Simulation summary

[PBEsol ΔSCF on r2SCAN+rVV10 geometries] β-Si3N4(0001) with 6.0 NH2 and 6.0 NH per nm², C atom (in C2H11AlHfN3; bonded to 3 H and Al; C-Al 2.00 Å) of the adsorbed product of the step Hf-N-H* + AlMe3 → Hf-N-AlMe2* + CH4 (earlier: HfCl4 binds at N-H and loses Cl as HCl, then NH3 replaces the grafted group's Cl with NH2, releasing HCl (three times)), coverage 0.67 per nm² (remark: its lab check passed, but had no case like this; the product may have lower forms): carbon 1s ionisation energy referred to the adsorbate-free surface's vacuum level after calibration against a single measured line = 287.16 eV
[r2SCAN ΔSCF on r2SCAN+rVV10 geometries] α-cristobalite SiO2(101) with 4.9 single silanols per nm², C atom (in a molecule with no bond to the surface; bonded to H and 2 C) of intact adsorbed acetylacetone (enol), coverage 0.61 per nm² (remark: its lab check passed, but had no case like this): carbon 1s ionisation energy referred to the adsorbate-free surface's vacuum level after calibration against a single measured line = 290.32 eV
[PBEsol ΔSCF on r2SCAN+rVV10 geometries] clean Ru(0001), C atom (bonded to 2 H, N and C; one of 2 alike) of intact adsorbed SiMe3(NEt2), θ = 0.99 nm⁻² (remark: its lab check passed, but had no case like this): carbon 1s electron binding energy below the Fermi level after calibration against a single experimental peak = 285.63 eV
[r2SCAN ΔSCF on r2SCAN+rVV10 geometries] TiN(111) with a mixed O/OH termination (O:OH = 2:1) filling all sites of the next N layer, C atom (bonded to H and 2 C) of intact adsorbed hexafluoroacetylacetone (enol), θ = 1.08 nm⁻² (remark: its lab check passed, but had no case like this; an idealized termination; a bond of the surface opens): carbon 1s electron binding energy below the Fermi level after calibration against a single experimental peak = 284.82 eV
[PBEsol ΔSCF on r2SCAN+rVV10 geometries] bare Si(100), with buckled dimers (p(2×2)), C atom (bonded to O and W, and to Si of the surface) of intact adsorbed W(CO)6, coverage 0.85 per nm² (remark: its lab check passed, but had no case like this; at best metastable, as a reacted form is lower; less sure, as electrons probably drifted into a level that the hole pulls down): carbon 1s ionisation energy referred to the adsorbate-free surface's vacuum level after calibration against a single measured line = 290.50 eV
[HSE06 ΔSCF on r2SCAN+rVV10 geometries] bare AlN(10-10), C atom (in C3H7O; bonded to 3 H and C; C-C 1.52 Å) of reacted iPrOH (split into C3H7O (on Al) and H (on N)), coverage 1.08 per nm² (remark: its lab check passed, but had no case like this; other products may be lower): carbon 1s ionisation energy referred to the adsorbate-free surface's vacuum level after calibration against a single measured line = 289.48 eV
[PBEsol ΔSCF on r2SCAN+rVV10 geometries] amorphous Al2O3 with 7.2 OH groups/nm², C atom (bonded to H, O and 2 C) of intact adsorbed AlMe2(OiPr), θ = 0.90 nm⁻² (remark: its lab check passed, but had no case like this; one small patch, and a learned potential made the glass; the surface is metastable, as it has a lower form; a bond of the surface opens): carbon 1s ionisation energy referred to the adsorbate-free surface's vacuum level after calibration against a single measured line = 291.60 eV
[PBEsol ΔSCF on r2SCAN+rVV10 geometries] gaseous tris(methylcyclopentadienyl)yttrium (Y(MeCp)3), C atom (bonded to H, 2 C and Y; C-C 1.41 to 1.42 Å, C-Y 2.65 Å; one of 6 alike), isolated molecule (remark: its lab check passed, but lacked some of these elements): C 1s XPS binding energy on the vacuum scale with single-line experimental calibration = 289.52 eV, C 1s binding energy shift relative to C bonded to 4 H in gas-phase CH4 = -1.32 eV
[PBEsol ΔSCF on r2SCAN+rVV10 geometries] clean, distorted cubic TaN(100) surface, C atom (in C3H9Si; bonded to 3 H and Si; C-Si 1.92 Å) of reacted SiMe3(NHSiMe3) (split into C3H10NSi (on Ta) and C3H9Si (on Ta)), θ = 0.65 nm⁻² (remark: its lab check passed, but had no case like this; the thin slab distorts; the surface is metastable, as it has a lower form; the slab is probably too thin, so it may be 0.4 eV off; other products may be lower): carbon 1s electron binding energy below the Fermi level after calibration against a single experimental peak = 284.41 eV
[r2SCAN ΔSCF on r2SCAN+rVV10 geometries] Mo(110), with half a layer of O in threefold hollows (2×1), C atom (in C9H17N2Zr; bonded to H, 2 C and Zr; one of 5 alike) of reacted ZrCp(NMe2)3 (split into C9H17N2Zr (on Mo and O) and C2H6N (on Mo)), coverage 0.89 per nm² (remark: its lab check passed, but had no case like this; other products may be lower): carbon 1s electron binding energy below the Fermi level after calibration against a single experimental peak = 284.90 eV
[HSE06 ΔSCF on r2SCAN+rVV10 geometries] bare (100)-oriented germanium surface with asymmetric dimers in a primitive (2×2) pattern, C atom (in C9H24HfN3; bonded to 3 H and N; one of 3 alike) of the adsorbed product of the step Hf(NEtMe)4 → Hf(NEtMe)3* + NEtMe*, θ = 0.78 nm⁻² (remark: its lab check passed, but had no case like this; the product may have lower forms): carbon 1s ionisation energy referred to the adsorbate-free surface's vacuum level after calibration against a single measured line = 290.54 eV
[PBEsol ΔSCF on HSE06 geometries] nitrided SiO2 on 4H-SiC(11-20), mean line of the regular C atoms inside the 4H-SiC in a stack (remark: one small model of the interface): C 1s core-level binding energy referenced to the VBM of 4H-SiC and calibrated against one experimental peak = 282.26 eV
[HSE06 ΔSCF on r2SCAN+rVV10 geometries] hydroxylated anatase TiO2(001), with 4.7 terminal OH per nm², C atom (in C2H6In; bonded to 3 H and In; one of 2 alike) of the adsorbed product of the step O-H* + InMe3 → O-InMe2* + CH4, coverage 0.78 per nm² (remark: its lab check passed, but had no case like this; the real surface's full reconstruction is left out; the product may have lower forms): carbon 1s ionisation energy referred to the adsorbate-free surface's vacuum level after calibration against a single measured line = 288.90 eV
[PBEsol ΔSCF on r2SCAN+rVV10 geometries] clean amorphous InGaZnO4, C atom (bonded to 2 O, and to O of the surface) of intact adsorbed CO2, θ = 0.86 nm⁻² (remark: its lab check passed, but had no case like this; one small patch, and a learned potential made the glass; a bond of the surface opens; less sure, as electrons probably drifted into a level that the hole pulls down): carbon 1s ionisation energy referred to the adsorbate-free surface's vacuum level after calibration against a single measured line = 295.33 eV
[RPBE ΔSCF on r2SCAN+rVV10 geometries] Ir(111)-(2×2) with 0.25 ML of O in fcc sites, C atom (in C6H15O3Si; bonded to 2 H, O and C; C-O 1.45 Å, C-C 1.51 Å) of reacted Si(OEt)4 (split into C6H15O3Si (on Ir and O) and C2H5O (on Ir)), θ = 0.98 nm⁻² (remark: its lab check passed, but had no case like this; other products may be lower): carbon 1s electron binding energy below the Fermi level after calibration against a single experimental peak = 285.73 eV
[PBEsol ΔSCF on r2SCAN+rVV10 geometries] hydroxylated monoclinic HfO2(-111), with 2.3 terminal OH and 2.3 bridging OH per nm², C atom (bonded to 3 H and C; one of 2 alike) of intact adsorbed acetylacetone (enol), coverage 0.76 per nm² (remark: its lab check passed, but had no case like this; at best metastable, as a reacted form is lower; a bond of the surface opens): carbon 1s ionisation energy referred to the adsorbate-free surface's vacuum level after calibration against a single measured line = 289.65 eV
[r2SCAN ΔSCF on r2SCAN+rVV10 geometries] clean W(110), C atom (in C2H5S; bonded to 2 H, C and S) of the adsorbed product of the step EtSH → SEt* + H* (EtSH dissociates at a bond to H), θ = 0.88 nm⁻² (remark: its lab check passed, but had no case like this; the product may have lower forms): carbon 1s electron binding energy below the Fermi level after calibration against a single experimental peak = 284.93 eV
[r2SCAN ΔSCF on r2SCAN+rVV10 geometries] hydroxylated monoclinic ZrO2(-111), with 4.5 bridging OH per nm², C atom (in C2H5S; bonded to 3 H and C) of the adsorbed product of the step OH* + EtSH → SEt* + H2O, coverage 0.75 per nm² (remark: its lab check passed, but had no case like this; the product may have lower forms): carbon 1s ionisation energy referred to the adsorbate-free surface's vacuum level after calibration against a single measured line = 289.22 eV
[r2SCAN ΔSCF on r2SCAN+rVV10 geometries] pristine C54 TiSi2(001), C atom (bonded to 2 H, C and S) of intact adsorbed BuSH, θ = 0.64 nm⁻² (remark: its lab check passed, but had no case like this; the thin slab distorts; the surface is metastable, as it has a lower form): carbon 1s electron binding energy below the Fermi level after calibration against a single experimental peak = 285.75 eV
[RPBE ΔSCF on r2SCAN+rVV10 geometries] clean Cu(111), C atom (bonded to 3 H and C; one of 3 alike) of intact adsorbed GaEt3, θ = 1.14 nm⁻² (remark: its lab check passed, but had no case like this): carbon 1s electron binding energy below the Fermi level after calibration against a single experimental peak = 284.00 eV
[HSE06 ΔSCF on r2SCAN+rVV10 geometries] bixbyite (Ia-3) Y2O3 with a hydroxylated (111) face carrying bridging OH at an areal density of 3.1 nm⁻², C atom (in C3H9Si; bonded to 3 H and Si; one of 3 alike) of the adsorbed product of the step O-H* + SiMe3(NMe2) → O-SiMe3* + HNMe2, θ = 0.52 nm⁻² (remark: its lab check passed, but had no case like this; the product may have lower forms): carbon 1s ionisation energy referred to the adsorbate-free surface's vacuum level after calibration against a single measured line = 288.82 eV
[PBEsol ΔSCF on r2SCAN+rVV10 geometries] MgO(111) (hydroxylated, bridging OH: 13.1 nm⁻²), C atom (in C6H6N; bonded to H and 2 C; one of 5 alike) of the adsorbed product of the step OH* + aniline → NHPh* + H2O, θ = 1.09 nm⁻² (remark: the product may have lower forms): carbon 1s ionisation energy referred to the adsorbate-free surface's vacuum level after calibration against a single measured line = 287.11 eV
[HSE06 ΔSCF on r2SCAN+rVV10 geometries] gaseous dimethylsilane (SiH2Me2), C atom (bonded to 3 H and Si; one of 2 alike), free gas-phase molecule: C 1s XPS binding energy on the vacuum scale with single-line experimental calibration = 290.16 eV, C 1s binding energy shift relative to C bonded to 4 H in gas-phase CH4 = -0.68 eV
[HSE06 ΔSCF on r2SCAN+rVV10 geometries] gaseous tetramethoxohafnium (Hf(OMe)4), C atom (bonded to 3 H and O; one of 4 alike), free gas-phase molecule (remark: its lab check passed, but lacked some of these elements): C 1s XPS binding energy on the vacuum scale with single-line experimental calibration = 292.01 eV, C 1s binding energy shift relative to C bonded to 4 H in gas-phase CH4 = 1.17 eV
[PBEsol ΔSCF on r2SCAN+rVV10 geometries] pristine RuAl (110) facet, C atom (bonded to 3 H and Al, and to Ru of the surface; one of 2 alike) of intact adsorbed AlMe3, θ = 1.00 nm⁻² (remark: its lab check passed, but had no case like this): carbon 1s electron binding energy below the Fermi level after calibration against a single experimental peak = 283.89 eV
[PBEsol ΔSCF on r2SCAN+rVV10 geometries] gaseous trimethylindium (InMe3), C atom (bonded to 3 H and In; one of 3 alike), free gas-phase molecule (remark: its lab check passed, but lacked some of these elements): C 1s XPS binding energy on the vacuum scale with single-line experimental calibration = 289.47 eV, C 1s binding energy shift relative to C bonded to 4 H in gas-phase CH4 = -1.37 eV
[HSE06 ΔSCF on r2SCAN+rVV10 geometries] gaseous (cyclopentadienyl)trimethoxotitanium (TiCp(OMe)3), C atom (bonded to H, 2 C and Ti; one of 5 alike), free gas-phase molecule: C 1s XPS binding energy on the vacuum scale with single-line experimental calibration = 290.37 eV, C 1s binding energy shift relative to C bonded to 4 H in gas-phase CH4 = -0.47 eV
[RPBE ΔSCF on r2SCAN+rVV10 geometries] clean Rh(111), C atom (bonded to 3 H and Si; C-Si 1.89 Å) of intact adsorbed SiMe4, θ = 1.01 nm⁻² (remark: its lab check passed, but had no case like this): carbon 1s electron binding energy below the Fermi level after calibration against a single experimental peak = 283.32 eV
[RPBE ΔSCF on r2SCAN+rVV10 geometries] gaseous trimethyl(trimethylphosphine)gold (AuMe3(PMe3)), C atom (bonded to 3 H and P; one of 3 alike), free gas-phase molecule (remark: its lab check passed, but lacked some of these elements): C 1s XPS binding energy on the vacuum scale with single-line experimental calibration = 290.75 eV, C 1s binding energy shift relative to C bonded to 4 H in gas-phase CH4 = -0.09 eV
[PBEsol ΔSCF on r2SCAN+rVV10 geometries] bare NiSi (010) substrate (Pnma axes, b < a, c), C atom (in C6H18N3Si; bonded to 3 H and N; one of 6 alike) of reacted SiH(NMe2)3 (split into C6H18N3Si (on Si) and H (on Ni)), θ = 0.89 nm⁻² (remark: its lab check passed, but had no case like this; the thin slab distorts; the surface is metastable, as it has a lower form; other products may be lower; the hole is probably overscreened in this small cell): carbon 1s electron binding energy below the Fermi level after calibration against a single experimental peak = 285.91 eV
[r2SCAN ΔSCF on r2SCAN+rVV10 geometries] gaseous bis(ethylcyclopentadienyl)magnesium (Mg(EtCp)2), C atom (bonded to H, 2 C and Mg; C-C 1.42 Å, C-Mg 2.32 Å; one of 4 alike), isolated molecule (remark: its lab check passed, but lacked some of these elements): C 1s XPS binding energy on the vacuum scale with single-line experimental calibration = 289.63 eV, C 1s binding energy shift relative to C bonded to 4 H in gas-phase CH4 = -1.21 eV, initial-state part of BE(C 1s) − BE(1s of C bonded to 4 H in CH4 gas) = 0.36 eV, final-state term of ΔBE(C 1s) vs. gas-phase CH4 (reference C bonded to 4 H) = -1.57 eV